F on O's site in amorphous InGaZnO4 (cooled at 270 K/ps), at an O site originally bonded to Ga at 1.90 Å, Ga at 2.04 Å, In at 2.12 Å, In at 2.30 Å by HISS (remark: a learned potential made the glass; not checked against measurements; one site in one model) -> reaction energy for filling the oxygen vacancy with ½F$_{2}$ (charge state 0 → +1, Fermi level at the CBM, negative if favorable) -4.90 eV, reaction energy for filling the oxygen vacancy with ½F$_{2}$ (charge state +2 → +1, Fermi level at the CBM, negative if favorable) -4.04 eV
one F atom replacing one O atom in a-In$_{2}$O$_{3}$, site: O, original bonds: O–In 2.07 Å, O–In 2.08 Å, O–In 2.14 Å by r²SCAN (remark: a learned potential made the glass; not checked against measurements; one site in one model) -> reaction energy for filling the oxygen vacancy with ½F$_{2}$ (charge state 0 → +1, Fermi level at the CBM, negative if favorable) -5.46 eV, reaction energy for filling the oxygen vacancy with ½F$_{2}$ (charge state +2 → +1, Fermi level at the CBM, negative if favorable) -4.09 eV
chlorine substituting for oxygen in amorphous indium gallium oxide with In:Ga = 2:1, O site, original bond lengths Ga–O 1.85 Å, In–O 2.17 Å, In–O 2.18 Å, Ga–O 2.23 Å by DD-PBE0 (remark: a learned potential made the glass; not checked against measurements; one site in one model) -> reaction energy for filling the oxygen vacancy with ½Cl$_{2}$ (charge state 0 → +1, Fermi level at the CBM, negative if favorable) -1.48 eV, reaction energy for filling the oxygen vacancy with ½Cl$_{2}$ (charge state +2 → +1, Fermi level at the CBM, negative if favorable) -1.48 eV
fluorine substituting for oxygen in amorphous indium gallium oxide with In:Ga = 3:1, O site with Ga–O = 1.82 Å and In–O = 2.23, 2.24 Å before defect formation by HISS (remark: a learned potential made the glass; not checked against measurements; one site in one model) -> reaction energy for filling the oxygen vacancy with ½F$_{2}$ (charge state 0 → +1, Fermi level at the CBM, negative if favorable) -4.48 eV, reaction energy for filling the oxygen vacancy with ½F$_{2}$ (charge state +2 → +1, Fermi level at the CBM, negative if favorable) -5.41 eV